{"formula": "Mo3AsP2", "sg": "R32", "xc": "RPA@r²SCAN", "E_mix (ref. MoP and MoAs, both P-6m2) [meV/atom]": 22.85}